Calculated properties

With r2SCAN, we obtain for BaPdZnGa (space group R3m) a volume of 24.6 Å³/atom.